Computed values

compound & symmetry & system & theory & remark & result \\
\hline
In₄P₂BiSb & No. 25 & ε = -1.5% along [100], all other strain components zero & r2SCAN & - & energy relative to the unstrained cell 2.061 meV/atom; uniaxial stress, positive in tension -1.416 GPa \\
Si₂C₃ & No. 74 & (010) in-plane biaxial strain of +2.4% & GFN1-xTB (tight binding) & - & energy relative to the unstrained cell 27.15 meV/atom; mean in-plane stress, positive in tension 15.36 GPa \\
Al₂Ru & No. 139 & ε = +1% along [001], all other strain components zero & HSE06 & - & energy relative to the unstrained cell 0.982 meV/atom; uniaxial stress, positive in tension 2.851 GPa \\
W₂Sc₂BC₂ & No. 1 & (001) in-plane biaxial strain of +0.8% & SevenNet-l3i5 (machine-learned potential) & - & energy relative to the unstrained cell 1.710 meV/atom; mean in-plane stress, positive in tension 2.508 GPa \\
Cu2Sb-type AlMnGe & - & ε = +1% along [100], all other strain components zero & PET-OMat-S (machine-learned potential) & - & energy relative to the unstrained cell 0.804 meV/atom; uniaxial stress, positive in tension 1.714 GPa \\
NiPt₄Fe₅ & No. 123 & -0.75% axial strain in the [001] direction & r2SCAN & doubtful & energy relative to the unstrained cell 0.548 meV/atom \\
Zr₂N₂O & No. 12 & +3% (100) biaxial strain, out-of-plane dimension fixed & PBEsol & - & energy relative to the unstrained cell 33.16 meV/atom; mean in-plane stress, positive in tension 13.72 GPa \\
thortveitite-type In₂Si₂O₇ & - & (010) in-plane biaxial strain of -3% & r2SCAN & - & energy relative to the unstrained cell 18.80 meV/atom; mean in-plane stress, positive in tension -8.062 GPa \\
Mg2C3 & Pnnm & -2% biaxial strain in the (001) plane & PET-OMat-S (machine-learned potential) & - & energy relative to the unstrained cell 5.835 meV/atom; mean in-plane stress, positive in tension -3.583 GPa \\
InPt₄Ce & No. 216 & (001) in-plane biaxial strain of -1% & r2SCAN & - & energy relative to the unstrained cell 2.689 meV/atom; mean in-plane stress, positive in tension -2.376 GPa \\
alpha′-Ga₂S₃ & No. 9 & shear strain of +2.25% between the [001] and [010] directions & PET-MAD-S 1.6+D3(BJ) (machine-learned potential) & - & energy relative to the unstrained cell 0.919 meV/atom; shear stress 0.610 GPa \\
In2Al5Sb6As & R3m & -1.5% biaxial strain in the (0001) plane & PBEsol & - & energy relative to the unstrained cell 4.652 meV/atom; mean in-plane stress, positive in tension -1.688 GPa \\
MnMoAs & No. 129 & ε = +3% along [100], all other strain components zero & PET-OMat-S (machine-learned potential) & - & energy relative to the unstrained cell 5.141 meV/atom; uniaxial stress, positive in tension 3.512 GPa \\
Ca2H3Br & P-3m1 & +0.8% uniaxial strain along [0001] & r2SCAN & - & energy relative to the unstrained cell 0.188 meV/atom; uniaxial stress, positive in tension 0.670 GPa \\
TiZr₃O₈ & No. 215 & (001) in-plane biaxial strain of -2.4% & PBEsol & - & energy relative to the unstrained cell 18.54 meV/atom; mean in-plane stress, positive in tension -11.57 GPa \\
LuSe₂ & No. 59 & +3% axial strain in the [100] direction & r2SCAN & doubtful: the cells may differ in a second way, such as a distortion that only some of them made, so their differences needn't come from the stated change & energy relative to the unstrained cell -5.190 meV/atom; uniaxial stress, positive in tension 2.860 GPa \\
IrFe₃ & No. 123 & +3.6% (001) biaxial strain, out-of-plane dimension fixed & PET-OMat-S (machine-learned potential) & - & energy relative to the unstrained cell 41.86 meV/atom; mean in-plane stress, positive in tension 14.38 GPa \\
ZnHg4Se2Te3 & I-4m2 & -0.5% biaxial strain in the (001) plane & SOGGA & - & energy relative to the unstrained cell 0.223 meV/atom; mean in-plane stress, positive in tension -0.223 GPa \\
MoRu3 & Pmm2 & +1% uniaxial strain along [010] & PET-OMat-S (machine-learned potential) & - & energy relative to the unstrained cell 1.724 meV/atom; uniaxial stress, positive in tension 3.882 GPa \\
BaNiPdP4 & I-4m2 & -1.5% uniaxial strain along [100], other dimensions held & SevenNet-l3i5 (machine-learned potential) & - & energy relative to the unstrained cell 2.020 meV/atom; uniaxial stress, positive in tension -2.339 GPa \\
beta-quartz SiO₂ & - & -1.6% axial strain in the [0001] direction & PBEsol & - & energy relative to the unstrained cell 1.072 meV/atom; uniaxial stress, positive in tension -1.531 GPa \\
chalcopyrite SnCdAs₂ & No. 122 & (001) in-plane biaxial strain of -1.5% & PBEsol & - & energy relative to the unstrained cell 2.821 meV/atom; mean in-plane stress, positive in tension -1.029 GPa \\
Zn₄SiGe₃O₁₂ & No. 8 & (010) in-plane biaxial strain of +2% & r2SCAN & - & energy relative to the unstrained cell 2.609 meV/atom; mean in-plane stress, positive in tension 1.811 GPa \\
TlSe-type InGaTe2 & I4/mcm & -1% biaxial strain in the (100) plane & SOGGA & - & energy relative to the unstrained cell 1.396 meV/atom; mean in-plane stress, positive in tension -0.764 GPa \\